defect complex of an oxygen vacancy and an added hydrogen atom near the a-HfO2/a-Al2O3 heterointerface, distance from interface 1 into the amorphous Al2O3: 0.9 Å; HSE06 (remark: one site in one model; a lower structure may be missing; not checked against measurements); binding energy (positive if bound) relative to interstitial H 4.6 Å into the amorphous Al2O3, Fermi level at mid-gap of amorphous HfO2: 0.35 eV